With r2SCAN meta-GGA, we obtain for TlAlGeO₄ (No. 159) a conduction-band effective mass of 0.82 m_0.

Calculations on TlSnBr₃ (No. 161) with r²SCAN+rVV10 yield a conduction-band effective mass of 0.83 m_0.

Calculations on La₂CuCoO₆ (No. 148) with r²SCAN+U yield a conduction-band effective mass of 1.40 m_0.

Calculations on KVO₂Cl (No. 11) with r²SCAN+U yield a conduction-band effective mass of 3.60 m_0.